Simulation summary

Hf1 Mg1 Ni4 (F4̄3m, #216), -2.4% (001) biaxial strain / OFR2 / near-Fermi-level density of states (DOS, window half-width ≈ 0.2 eV) 0.660 states/eV per atom / energy difference ΔE with respect to the unstrained lattice 12.31 meV/atom / ⟨σ_∥⟩ (tension positive) -6.538 GPa
Au1 Cl4 Na5 (C2/m, #12) / r2SCAN-L (remark: doubtful) / CBM effective mass 0.59 m₀
C1 N2 O1 Se2 (P2₁2₁2₁, #19) / N12-SX / calculated bandgap 1.83 eV
As4 In5 P1 (Imm2, #44) / MACE-MPA-0 (machine-learned potential) / enthalpy of formation -0.24 eV/atom
B2 Ca1 F2 O3 (P31m, #157), in the SrB₂O₃F₂ lattice / DFT-PBEsol / hole effective mass m_h* harmonically averaged over directions 1.746 m₀ / second-order elastic constant C11 189.6 GPa / second-order elastic constant C12 56.56 GPa / second-order elastic constant C13 -10.58 GPa / second-order elastic constant C33 96.52 GPa
Pt2 Se3 (R3̄m, #166) / r2SCAN+rVV10 / near-Fermi-level density of states (DOS, window half-width ≈ 0.2 eV) 0.241 states/eV per atom
NiIn2O4 (Fd-3m), no spin / DFT (r2SCAN) / lattice parameter along the a axis 8.906 angstrom / ρ_calc 6.626 g cm⁻³ / ⟨d_NN⟩ 2.050 angstrom
Al1 Co3 Ru1 Ti3 (C222₁, #20), [100]–[010] shear strain: +4.5% / DFT (r2SCAN) / calculated bandgap 0.00 eV
hafnium diselenide (HfSe₂) (R3̄m, #166) / RPA@r2SCAN / enthalpy of formation -1.48 eV/atom
Ag1 Ga2 In4 La1 (P4/mmm, #123) / DFT (r2SCAN) / mean atomic volume 23.8 Å³/atom
Cd1 Pt5 (Cmmm, #65) / LAK / optical reflectivity at a wavelength of 589 nm 69.95 % / index of refraction n for 589 nm light 2.323 / extinction coefficient κ (λ = 589 nm) 4.459 / index of refraction n for 193 nm light 1.621 / extinction coefficient κ (λ = 193 nm) 1.734
Co1 O2 Rh2 Se2 (Imma, #74) / r2SCAN+rVV10 / near-Fermi-level density of states (DOS, window half-width ≈ 0.4 eV) 0.441 states/eV per atom
Ag2 Nb1 Ta3 W2 (Pmm2, #25) / AM05 / calculated bandgap 0.00 eV
Ba2 Ge1 Se4 (P2₁/m, #11) / DFT (r2SCAN) / enthalpy of formation -1.60 eV/atom
Mg2As2O7 (P-1) / hybrid DFT (HSE06) / onset of the high-absorption region (α ≥ 10/μm) 6.413 eV / optical reflectivity at a wavelength of 589 nm 6.738 % / index of refraction n for 589 nm light 1.701 / extinction coefficient κ (λ = 589 nm) 0.000 / index of refraction n for 193 nm light 2.025 / extinction coefficient κ (λ = 193 nm) 0.154
Ca2 O4 Pt1 (Cmmm, #65), at 6 GPa / hybrid DFT (HSE06) / lattice parameter along the a axis 6.654 angstrom / lattice parameter b 9.079 angstrom / c lattice constant 3.181 angstrom / ρ_calc 5.862 g cm⁻³ / ⟨d_NN⟩ 2.114 angstrom / shortest Pt nearest-neighbour distance 2.038 angstrom